Computed values

Task: estimate the r2SCAN+U result for Cu3GeNb3O11 (space group R-3c).
Answer: formation energy -2.2 eV/atom

Q: What does HSE06+MBD-FI (on r2SCAN+D4's structures) give for AlTe3 (aluminum telluride) (space group P-3m1) (scheme: MBD-FI, parts: layers)?
A: The E_exf (HSE06+MBD-FI) is 12.8 meV/Å².

Task: estimate the r²SCAN result for the (112) face of Pd4AuHg3 intermetallic (space group P4/mmm).
Answer: work function 4.8 eV

Q: What does r2SCAN+rVV10 give for the (101) surface of BeZr4Ta2Br12 (space group P-1)?
A: The surface energy γ is 0.2 J m-2.

Task: estimate the r2SCAN+rVV10 result for Sr3ZrO5 (strontium zirconium oxide) (space group P4/mbm).
Answer: compression modulus 112 GPa

Q: What does HSE06 give for Tl2ReTc3O16 (thallium rhenium technetium oxide) (space group P-1)?
A: The calculated direct band gap is 2.84 eV and the calculated E_gap with SO coupling is 2.85 eV.

Task: estimate the HSE06 result for CoAlGe2Te6 (space group R3).
Answer: calculated direct band gap 1.61 eV

Q: What does r2SCAN+rVV10 give for Y2Te3 (yttrium(III) telluride) (space group R-3m)?
A: The density ρ is 5.39 g/cc, the decomposition energy ΔE_d (compound minus competing phases) is 74 meV per atom and the cohesive energy is 4.85 eV/atom.